Computed values

Compound	Symmetry	Case	Functional	Activation energy of F's diffusion in the perfect crystal, in dynamics under a universal potential [eV]
potassium lanthanum fluoride	No. 123	element: F, temperature: 800, vacancies: 0	PET-MAD, by classical dynamics	0.37